{"formula": "cubic Laves phase Ir₂Pu", "case": "substitutional Hf impurity at the Pu site (Hf_Pu), 1-in-8 replacement", "xc": "r2SCAN", "remark": "doubtful: it includes the strain energy of another functional's geometry", "energy of substitution [eV]": 0.0}